DFT results

| Formula | Space group | System | Functional | Remark | Result |
|---|---|---|---|---|---|
| Li8Au | I4/mmm | - | r²SCAN | - | elongation of the equilibrium shape 1.06; flatness of the equilibrium shape 1; share of the equilibrium shape on its main form of face 31 %; mean surface energy of the equilibrium shape 0.50 J/m²; formation energy of a 5 nm particle -0.094 eV per atom; sphericity of the equilibrium shape 0.94 |
| tetragonal Ga2TeS2 | I41md | - | r²SCAN | - | volume 26.1 Å³/atom |
| monoclinic Li2In2SiSe6 | Cc | (010) face | HSE06, as a correction to r2SCAN+rVV10 | - | ionisation energy by HSE06 at the most stable face 6.80 eV; electron affinity by HSE06 4.34 eV |
| orthorhombic ScGe2 | Cmcm | (010) face | GGA-PBEsol | - | surface energy 1.34 J/m2 |
| AgTe5 | Cmcm | (110) surface | r2SCAN+rVV10 | - | work function 4.79 eV |
| orthorhombic ThPd | Pnma | (001) face | r²SCAN | - | work function 3.10 eV |
| cubic NbGe | P213 | - | r²SCAN | - | density 8.12 g/cm³; energy above competing phases 69 meV/atom; cohesive energy 5.54 eV/atom; states at Fermi level 0.38 per eV per atom |
| marcasite-type RuAs2 | Pnnm | - | r2SCAN, of the electrons alone, at long wavelengths | - | refractive index 4.425; birefringence 0.742 |
| Sr9Sn3O2 | P-3m1 | - | r²SCAN | - | density 4.57 g/cm³; energy above competing phases 49 meV/atom; cohesive energy 3.58 eV/atom |
| orthorhombic Sc5Sb2Te2 | Cmce | - | r2SCAN+rVV10 | - | volume 23.4 Å³/atom |
| ZnMoTeO6 | P21212 | - | r2SCAN+rVV10 | - | theoretical band gap 3.26 eV |
| hexagonal PtZn2Ga | P63/mmc | - | r²SCAN | - | bulk modulus 134 GPa |
| rhombohedral CaNi | R-3m | - | r²SCAN | - | shear modulus 16 GPa; Young's modulus 41 GPa |
| monoclinic AgCu8B8C31N32 | Cm | - | r2SCANh | the magnetic order is undecided | net magnetic moment 0.01 μB/atom |
| cubic Sr2AlWO6 | Fm-3m | neutral Va_O center, under oxygen-rich conditions | r²SCAN | - | formation energy 6.24 eV |
| tetragonal ZrFe2Si2 | I4/mmm | element: Fe | r2SCAN, contact part | - | contact hyperfine field at Fe 12.3 T |